Calculated properties

With HSE, we obtain for Mo2PtC (P-3m1) a theoretical E$_{g}$ of 0.00 eV.
With SCAN, we obtain for an As-on-P substitution (next to 3 B and 1 Ga) in GaB$_{2}$P$_{2}$Sb (P3m1) (substitution level 1/8) (remark: doubtful: it includes the strain energy of another functional's geometry) a substitution energy of 0.03 eV.
With GGA-PBEsol, we obtain for the (001) surface of ScSeS (C2/m) (5.0 Å film) a CBM depth below vacuum of 4.07 eV.
Calculations on a neutral vacant Pt site (site 2 of 4) in Ti$_{2}$PtNiGe$_{2}$ (titanium platinum nickel germanide) (Pm) (48-atom supercell, referenced to the pure elements) with HSE (remark: doubtful: it includes the strain energy of another functional's geometry) yield an energy of formation of 3.44 eV.
Calculations on Ti substituting for Zr in Zr2MoFe3 (R-3m) (1 in 12) with GGA-PBEsol (remark: doubtful: it relaxed to a cell whose proportions differ from the given one's by over 8%) yield a DOS within ~0.4 eV of E$_{F}$ of 1.019 states/eV per atom, a total spin moment per cell of 0.006 μ_B and a largest single-site spin moment (m$_{max}$) of 1.144 μ_B.
With HSE, we obtain for a neutral N vacancy (site 1 of 5) in In4AlN5 (Cm) (30-atom cell, from the pure elements) (remark: doubtful: it includes the strain energy of another functional's geometry) an energy of formation of 2.33 eV.
With r²SCAN, we obtain for the (010) surface plane of InGaBP$_{3}$ (Cm) (9.1 Å thick) a CBM depth below vacuum of 4.21 eV.
Calculations on a neutral Pt-on-Si antisite defect (5-fold site) in La$_{2}$Pt$_{4}$GeSi$_{3}$ (P-4m2) (30 atoms per supercell) with GGA-PBEsol yield a DOS within ~0.4 eV of E$_{F}$ of 0.484 states/eV per atom.